First-principles data

| Compound | Symmetry | System | Functional | Remark | Result |
|---|---|---|---|---|---|
| clean (100) facet of the cubic polymorph of TaN (distorted structure) | - | C atom (bonded to 3 H and C) of intact adsorbed Pt(MeCp)Me3, coverage 0.65 × 10¹⁴ cm⁻² | r2SCAN ΔSCF on r2SCAN+rVV10 geometries | its lab check passed, but had no case like this; the thin slab distorts; the surface is metastable, as it has a lower form; partly dissociated, with a bond stretched by over 18%; the slab is probably too thin, so it may be 0.4 eV off; the hole is probably overscreened in this small cell | C 1s core-level binding energy (CLBE, Fermi-level reference, aligned to one measured peak) 285.82 eV |
| ordered Ga0.75Al0.25P | P-43m, No. 215 | Y-for-Ga substitution, atomically ordered alloy, growth limit most favourable to defect formation, yttrium and gallium chemical potentials of -2.7 and 0 eV, respectively, measured from the elements | r2SCAN with HSE06 band edges | not converged with the cell's size; not checked against measurements | E_f(q = 0, E_F = E_VBM) 2.46 eV; formation energy with the Fermi level at midgap 2.46 eV |
| amorphous In-Ga mixed oxide with a molar In-to-Ga ratio of 1:2 | - | O atom (bonded to 3 In; 3.84 Å from the defect) at an O vacancy (charge 0; the missing O was bonded to 2 In and 1 Ga; nearest metals Ga at 1.5 Å, In at 1.8 Å, In at 2.3 Å, Ga at 3.4 Å and Ga at 3.4 Å) | LAK on r2SCAN geometries | such values missed their lab check; a learned potential made the glass | ¹⁷O NMR quadrupolar coupling parameter C_Q 5.25 MHz |
| a-In–Ga–Zn–O with cation ratio In:Ga:Zn = 1:2:1 | - | Ga atom (bonded to 4 O; 2.96 Å from the defect) at interstitial H (charge -1; as a hydroxyl; nearest metals Ga at 2.4 Å, Ga at 2.4 Å, In at 2.8 Å, Ga at 2.9 Å and Ga at 3.0 Å) | LAK on r2SCAN geometries | such values missed their lab check; a learned potential made the glass; it may ionize in a larger cell; metals trap two of the electrons, and in HSE06 such forms are almost never as stable as charge +1; includes a lasting rearrangement of the glass; the sign means little, as η is near 1 | C_Q(⁷¹Ga) 13.9 MHz |
| polar orthorhombic (Pca21) HfO2 with Sr on 3.12% of the cation sites and W on 3.12% of the cation sites | - | stress-free, single Hf30SrWO64 special quasirandom structure, collective polarization reversal through the nonpolar tetragonal intermediate | r2SCAN | the same calculation in r2SCAN+rVV10 missed its lab check; probably an upper bound; the tetragonal structure is distorted; real films switch at far lower fields | ideal coercive field from the steepest point of the switching energy profile, forward 11.2 MV/cm; E_c (intrinsic, max. path slope, backward) 10.7 MV/cm |
| rutile TiO2 | P42/mnm | Ga on Ti's site, net spin 1 μB at charge 0 and 0 μB at charge -1 | HISS | depends on the cell's size; from an extrapolated curve; such values missed their lab check | lattice relaxation energy in charge state 0, starting from the relaxed structure of charge state -1 1.55 eV; Huang–Rhys factor on the q = 0 potential energy surface, starting from the q = -1 structure 40 |
| ZrCl4 on Si(111) terminated by one F atom per surface Si atom | - | not dissociated, surface concentration 0.87E14 cm-2 | r2SCAN+rVV10 | an idealized termination; at best metastable, as a reacted form is lower in r2SCAN+rVV10 | substrate deformation energy E_def,sub 0.02 eV; adsorbate strain energy (distortion/interaction analysis) 0.04 eV; interaction energy between the deformed adsorbate and the deformed surface -0.43 eV; nonlocal vdW term of the adsorption energy -0.29 eV; adsorption-induced change in zero-point energy 0.01 eV; ω_max of the adsorbate (harmonic) 420 cm⁻¹ |
| Ru(0001), with a quarter layer of O in hcp hollows (2×2) | - | band of the rock of CH2 bonded to C and two Ru (one mode per cell) at the reacting site after the step ZnEt2 → ZnEt* + Et*, 1.0 nm² cell | PBEsol | not checked against measurements; the product may have lower forms | surface-normal component of the infrared intensity per cell 0.0 km/mol |
| growth of solid Ni2Si from vapor-phase reactants (2 Ni(PF3)4 + 4 SiHCl3 → Ni2Si + 3 SiCl4↑ + 8 PF3↑ + 2 H2↑) | - | - | optB88-vdW//rev-vdW-DF2 | this method missed its lab check, putting depositions too far uphill | electronic reaction energy ΔE_r 2.41 eV; free energy change of the reaction at 200 °C, 1 bar of each gas -3.02 eV; free energy change of the reaction at 300 °C, 1 bar of each gas -4.03 eV; free energy change of the reaction at 400 °C, 1 bar of each gas -5.01 eV |
| β-Ga2O3 | C2/m, No. 12 | Sn-vacancy pair (Sn_Ga–Va_Ga), charge -1, spin 1/2, on the Ga site with 4 O at a mean 1.84 Å and the Ga site with 4 O at a mean 1.84 Å, about Cs symmetry, nucleus: O with 2 Ga at 1.98 to 1.99 Å, with the most spin | HSE06 | this charge is never the stable one | net p-electron spin within the atom's projector augmented-wave sphere 0.734 electrons |
| otherwise H-covered Ge(001)-2×1 | - | reaction SnCl3* + H* → SnCl2* + HCl(g) (elimination from an adsorbed fragment; the group's Cl leaves with the other site's H) at the two atoms of one dimer (Ge-SnCl3 and Ge-H), 2.56 nm² cell | HSE06-D3(BJ)//r2SCAN+rVV10 with a ωB97M-V cluster correction | not checked against measurements; no saddle was found; the path's product lies well above the lowest; the surface rearranged as it relaxed | E_a 2.25 eV |
| amorphous Ga-Zn mixed oxide with a molar Ga-to-Zn ratio of 5:1 | - | O atom (bonded to 3 Ga; 3.39 Å from the defect) at an O vacancy holding one H (charge -1; as H on metal; the missing O was bonded to 3 Ga; nearest metals Ga at 1.8 Å, Ga at 1.8 Å, Ga at 2.5 Å, Ga at 3.4 Å and Ga at 3.7 Å) | r2SCAN | not checked against measurements; a learned potential made the glass; metals trap two of the electrons; without the cell's charged background, about 0.2 eV higher per unit of positive charge; with the core hole its sign may differ | initial-state contribution to the O 1s binding energy shift from the average over O atoms in the defect-free film -0.34 eV; initial-state oxygen 1s core-electron binding energy minus that of the same atom without the defect -0.14 eV |
| 3C polytype of SiC (F-43m) with cadmium substituting for 3.12% of the silicon at a dopant density of 1.5×10²¹ cm⁻³ | - | neutral dopants arranged periodically, fixed undoped r2SCAN cell, without spin-orbit interaction | HSE06 on r2SCAN geometries | not checked against measurements; the valence band edge is ill-defined | ΔE_VBM (doped − undoped, lowest sublevel, maj. spin) -0.415 eV; spectral weight, lowest split VBM level (majority spin) 39 %; doping-induced shift of the second-lowest level of the split valence band edge (majority spin) 0.224 eV; majority-spin spectral weight of the second-lowest level of the split valence band edge 56 % |
| a-InGaZnO4 surface at a coverage of 6.9 OH/nm² | - | band of the bend of OH bonded to Ga (the lower in wavenumber of 2 such; one mode per cell) at the reacting site before the step O-H* + O-ZnEt* → (O)2Zn* + C2H6 (earlier: ZnEt2 binds at O-H and loses Et as C2H6), computational cell 1.2 nm² in area | r2SCAN+rVV10 | such values missed their lab check in r2SCAN+rVV10; one small patch, and a learned potential made the glass | harmonic frequency ω 825 cm⁻¹ |
| molybdenum substituted for nickel at the coincidence interface of NiAl(110) and oxygen-terminated alpha-quartz SiO2(0001) | - | area per solute 1.74 nm², supercell with 15:8 surface cells, rotation angle 30°, in-plane strains in SiO2 of 2.9% and 0.8% | r2SCAN | this method missed its lab check; an idealized interface, with no sites tried inside the SiO2; the partner has distorted; the conductor would break within itself first; the fracture surfaces are metastable; the bare oxygen-rich face may have a lower form | Rice-Wang change in work of separation per solute atom, solute on the NiAl fracture surface (negative if embrittling) 0.12 eV; change in ideal work of separation per unit area on solute segregation, solute remaining on the NiAl surface 0.01 J/m² |
| MFM capacitor at V = 0 (film: Pca21 Hf0.5Zr0.5O2 (001), both electrodes: RuO2 (100) with O termination) | - | 8 cation planes thick, ordered alloy, rutile RuO2 strained to fit the film, abrupt single-domain model, polarization counted from cubic fluorite, with 1/2 N added for each outermost cation at its top interface | PBEsol with a finer k-mesh on r2SCAN+rVV10 geometries | not checked against measurements; an energy is sensitive to spin | energy asymmetry between the polar states, E(P_up) − E(P_down) -0.55 J/m² |
| wurtzite Al0.67Sc0.33N(0001) thin-film capacitor with its top and bottom W(110) electrodes shorted together | - | 8 cation planes thick, ordered alloy with zigzag chains of the rarer cation, bcc W strained to fit the film, abrupt single-domain model, with 1/3 N added for each outermost cation at its top interface, polarized away from the top interface | PBEsol on r2SCAN+rVV10 geometries | not checked against measurements | out-of-plane electric field E_film (negative if opposed to the polarization P) 1.4 MV/cm |
| Fe at the Cu/TiN coincidence phase boundary with (111) planes facing each other and Ti-terminated TiN | - | area per solute 0.66 nm², supercell with 4:3 surface cells, rotation angle 30°, in-plane strains in TiN of -2.4% and -2.4% | RPBE | the same calculation in r2SCAN missed its lab check; an idealized interface, with no sites tried inside the TiN; the conductor would break within itself first | Rice-Wang change in work of separation per solute atom, solute on the Cu fracture surface (negative if embrittling) 0.36 eV |
| intermediate formed when RuCl2(CO)3 undergoes gas-phase ligand exchange with Al(CH3)3 to yield Ru(CH3)Cl(CO)3 and Al(CH3)2Cl | - | singlet, with both the reactant and the product bonds | ωB97X-D3(BJ) | - | scissile Ru–Cl bond distance 2.47 Å; MBO(Ru–Cl) for the bond broken during the reaction 0.53; scissile Al–C bond distance 2.24 Å; MBO(Al–C) for the bond broken during the reaction 0.41; Ru-C bond distance (bond that forms during the reaction) 2.23 Å; Ru-C Mayer bond order (bond formed by the reaction) 0.67 |
| amorphous Ga-Zn mixed oxide with a molar Ga-to-Zn ratio of 1:5 | - | Zn atom (bonded to 3 O; 2.90 Å from the defect) at interstitial H (charge -1; as a hydroxyl; nearest metals Zn at 2.4 Å, Zn at 2.5 Å, Zn at 2.5 Å, Zn at 2.6 Å and Ga at 2.8 Å) | LAK on r2SCAN geometries | such values missed their lab check; a learned potential made the glass; metals trap two of the electrons, and in HSE06 such forms are almost never as stable as charge +1; includes a lasting rearrangement of the glass | nuclear quadrupole coupling constant C_Q of ⁶⁷Zn 54.8 MHz |
| the aqueous cleavage of the Si-N bond of Si(NH2)(OH)2-NHSiH3 (a cluster model of silicon nitride) by HF with H3PO4 | - | 3 further explicit waters, etchant at 1 mol/L, its parts already together, an alternative to the lowest path found, associative path | PBE0-D3(BJ)/SMD//B3LYP-D4 | this method missed its lab check; rough, as a constrained structure stands in for a saddle; ωB97M-V's Si-N barriers are far below those from measured etch rates | activation free energy at 25 °C (largest rise from the reactants or any earlier minimum) 34.4 kJ mol⁻¹ |
| Al-site-doped AlSb (F-43m) with 2.7×10²⁰ Cd atoms per cm³ (1.56% of that sublattice) | - | ordered neutral dopants, r2SCAN+rVV10 lattice parameters of the pristine host, spin-orbit coupling neglected | r2SCAN | the same calculation in HSE06 missed its lab check | calculated dopant-induced band-gap change ΔE_g between host-derived band edges -0.053 eV |
| sigma-5 (210)[001] symmetric tilt grain boundary in fcc Rh with In impurity | - | most favorable segregation site, 1 solute per 0.81 nm² | r2SCAN | - | distance between the indium solute and its closest rhodium neighbor 2.83 Å; Bader charge of the In solute 0.77 e; volume of the Voronoi polyhedron around the In solute 17.0 Å3 |
| β-phase Si3N4 (0001) surface functionalized with OH at 6.0 groups/nm² and NH at 6.0 groups/nm² | - | etch step (*N)2Si(OH)2 + H2O(g) → (*N)Si(OH)3 + *NH (H2O breaking the Si-N back bond, with a neighbouring group of the surface as the proton's relay; once the site has reacted with 1 H2O; the site also has a dative bond to *NH2), simulation box with 1.50 nm² in-plane area | HSE06-D3(BJ)//r2SCAN+rVV10 | includes the relief of any strain from the step before; one edge is a state of the slab's back; other bonds change too; the surface is metastable, as it has a lower form | calculated thin-slab band gap including surface states with the products adsorbed 5.05 eV |